DFT-PBEsol gives the (001) face of orthorhombic Cu6Au5Pt in Immm (17.7 Å thick) a vacuum work function of 5.0 eV.
DFT-r2SCAN predicts that Bi substituting for Sn in Pd3Sn2S2 in I213 (1 in 8) has an average DOS within approximately ±0.4 eV of the Fermi level of 0.309 states/eV per atom.
TM predicts that tetragonal Co2CsS2 in I4/mmm has a magnetic moment per atom of 0.3 μB per atom.
HSEsol gives the (101) face of tetragonal ordered PbS0.5Se0.5 in I4_1/amd (10.7 Å thick) an ionization potential (IP) of 4.9 eV.
DFT-r2SCAN gives the (100) face of monoclinic Sn4AuSb2 in C2/m (11.9 Å thick) (remark: doubtful) an average DOS within approximately ±0.2 eV of the Fermi level of 0.394 states/eV per atom.
DFT-HSE06 predicts that a Sn dopant on a Sb site (SnSb) in orthorhombic Al2Ga2P3Sb in Amm2 (1 out of 4) has a calculated E_gap (HOMO-LUMO) of 0.000 eV.
SG4 gives a Se dopant on a P site (SeP) (site 1 of 3) in trigonal In6N2P3As in P3m1 (1 out of 9) a ΔE_sub of -0.6 eV.
MACE-MPA-0 (machine-learned potential) gives hexagonal In3Au2PtY3 in P-62m a volume per atom of 23 Å³/atom.